We ran r2SCAN+D3(BJ)-ATM on MgZnSi2O6 (I222) (remark: doubtful: it includes the strain energy of another functional's geometry) and found that its ZnSiO3–MgSiO3 mixing energy (Ibam endmembers as reference) is -3.049 meV per atom. We ran DFT (LDA) on Au2CaBaP2 (P-3m1, no. 164) (remark: doubtful: it includes the strain energy of another functional's geometry) and found that its E_form is -0.94 eV/atom. When ordered Sn2Se1.5S1.5 (P2/m, no. 10) is calculated with rVV10, the cell volume per atom is 25.6 Å^3/atom. We ran SevenNet-l3i5 (machine-learned potential) on HfScB4 (Immm, no. 71) and found that its cell volume per atom is 9.9 Å^3/atom.